Formula	Symmetry	Case	Theory	Remark	Result
Al2In4N5As	Cm	neutral N vacancy defect (Vac_N) (next to 4 In), 36-atom supercell	MS1	-	density of states within about 0.4 eV of the Fermi level 0.152 states/eV per atom
Cd2Pt2SiGe	Pmc21	-	OFR2	doubtful: it includes the strain energy of another functional's geometry	energy of formation -0.4 eV per atom
Zn2ScBa	P4/mmm	(110) face, thickness t = 5.0 Å	EV93	-	density of states within about 0.2 eV of the Fermi level 1.027 states/eV per atom
NiPtCo2	I4/mmm	(100) face, thickness t = 7.2 Å	r²SCAN+rVV10	-	net moment 1.3 μB per atom
Sn5Pd2Mg4	P2/m	neutral Sn vacancy defect (Vac_Sn) (site 2 of 3), 33-atom supercell	HSEsol	-	density of states within about 0.4 eV of the Fermi level 0.304 states/eV per atom
Al3Co4Ge	Pmmm	Fe substitutional on Co (Fe_Co) (next to 8 Al), 1/16 substitution	DFT-PBEsol	-	density of states within about 0.4 eV of the Fermi level 0.537 states/eV per atom; spin polarisation near the Fermi level 18.58 %; net spin moment of the cell 4.216 μB; largest spin moment on one atom 0.450 μB
AlTa2ZrC2	P6_3/mmc	neutral Zr-on-Al antisite defect (Zr_Al), 48-site supercell, all Δμ = 0 relative to the elemental phases	SevenNet-0 (machine-learned potential)	-	defect formation energy 0.4 eV
AlGaAsSb	Pmm2	(010) face, thickness t = 6.3 Å	HISS	-	computed band gap 0.6 eV